compound & symmetry & functional & HSE06 band gap of the underlying bands, including spin–orbit coupling [eV] \\
\hline
BeGeAs2 & I-42d & r²SCAN's bands fitted to HSE06's (with spin-orbit coupling) & 1.19 \\
S2 Se16 & P-1 & r²SCAN's bands fitted to HSE06's (with spin-orbit coupling) & 2.25 \\